{"formula": "LuRu2Sn", "sg": "Fm-3m", "xc": "GGA-PBEsol", "formation energy [eV per atom]": -0.38}
{"formula": "Nb3CN2", "sg": "I4/mmm", "xc": "GGA-PBEsol", "formation energy [eV per atom]": -1.00}
{"formula": "D022 NbPd3", "sg": "I4/mmm", "xc": "PET-OMat-S (machine-learned potential)", "formation energy [eV per atom]": -0.42}
{"formula": "zinc metagermanate (ZnGeO3)", "sg": "R-3c", "xc": "GGA-PBEsol", "remark": "doubtful", "formation energy [eV per atom]": -1.44}
{"formula": "MoSiC2", "sg": "P-4m2", "xc": "GGA-PBEsol", "formation energy [eV per atom]": 0.27}
{"formula": "IrCuIn2", "sg": "P4/mmm", "xc": "PET-OMAD-S (machine-learned potential)", "formation energy [eV per atom]": 0.02}
{"formula": "Ti3NbN4", "sg": "P4/mmm", "xc": "PET-OMat-S (machine-learned potential)", "formation energy [eV per atom]": -1.55}
{"formula": "Cs2HgO2", "sg": "I4/mmm", "xc": "LDA", "formation energy [eV per atom]": -1.19}
{"formula": "Sr3SnTe4", "sg": "Pm-3m", "xc": "GGA-PBEsol", "formation energy [eV per atom]": -1.34}
{"formula": "BN", "sg": "Fmm2", "xc": "r²SCAN+rVV10", "remark": "doubtful: it includes the strain energy of another functional's geometry", "formation energy [eV per atom]": -1.45, "measured": "BN (phase not stated): formation enthalpy = -250.5 kJ/mol (298 K)"}
{"formula": "AuGa2", "sg": "Fm-3m", "xc": "revPBE", "formation energy [eV per atom]": -0.20}
{"formula": "ruthenium diphosphide (RuP2)", "sg": "Immm", "xc": "GGA-PBE", "formation energy [eV per atom]": -0.23}
{"formula": "In2GaAlSb4", "sg": "P-42m", "xc": "r²SCAN+rVV10", "formation energy [eV per atom]": -0.19}
{"formula": "KO3Br", "sg": "R3m", "xc": "GGA-PBE", "formation energy [eV per atom]": -0.56, "measured": "formation enthalpy = -360.2 kJ/mol (298 K)"}
{"formula": "W3Mo", "sg": "Pm-3m", "xc": "r²SCAN", "formation energy [eV per atom]": 0.55}
{"formula": "KYO2", "sg": "R-3m", "xc": "WC", "formation energy [eV per atom]": -2.98}
{"formula": "InAl3P4", "sg": "P-4m2", "xc": "r²SCAN+D3(BJ)", "remark": "doubtful: it includes the strain energy of another functional's geometry", "formation energy [eV per atom]": -0.63}
{"formula": "CaAl2Ge2", "sg": "P-3m1", "xc": "r²SCAN", "formation energy [eV per atom]": -0.48}
{"formula": "VWGe4", "sg": "P4/mmm", "xc": "r²SCAN", "formation energy [eV per atom]": 0.01}
{"formula": "Ca4S3O", "sg": "Pm-3m", "xc": "r²SCAN+D3(BJ)", "remark": "doubtful: it includes the strain energy of another functional's geometry", "formation energy [eV per atom]": -2.54}
{"formula": "Mo2CGe", "sg": "P-6m2", "xc": "r²SCAN", "formation energy [eV per atom]": 0.00}
{"formula": "L11 PtCu", "sg": "R-3m", "xc": "GGA-PBE", "remark": "doubtful: it includes the strain energy of another functional's geometry", "formation energy [eV per atom]": -0.15}
{"formula": "AgMgPdSn", "sg": "F-43m", "xc": "PET-OMAD-S (machine-learned potential)", "formation energy [eV per atom]": -0.42}
{"formula": "Hf2CO", "sg": "R-3m", "xc": "MACE-MPA-0 (machine-learned potential)", "formation energy [eV per atom]": -1.88}
{"formula": "HfSiC2", "sg": "P3m1", "xc": "LAK", "remark": "doubtful: it includes the strain energy of another functional's geometry", "formation energy [eV per atom]": -0.15}
{"formula": "VZr2CN2", "sg": "I4mm", "xc": "MACE-MPA-0 (machine-learned potential)", "formation energy [eV per atom]": -1.17}
{"formula": "Al3P2N", "sg": "P3m1", "xc": "PET-OMat-S (machine-learned potential)", "formation energy [eV per atom]": -0.61}
{"formula": "TaMo2", "sg": "I4/mmm", "xc": "GGA-PBEsol", "formation energy [eV per atom]": -0.17}
{"formula": "TiTaC2", "sg": "P4/mmm", "xc": "r²SCAN", "formation energy [eV per atom]": -0.96}
{"formula": "Ti2CGa MAX phase", "sg": "P63/mmc", "xc": "PET-MAD-S 1.6 (machine-learned potential)", "formation energy [eV per atom]": -0.89}
{"formula": "Nb2IrCu", "sg": "Pmm2", "xc": "GGA-PBE", "formation energy [eV per atom]": -0.22}
{"formula": "Sc4Ag3Rh", "sg": "Im-3m", "xc": "GGA-PBEsol", "formation energy [eV per atom]": -0.44}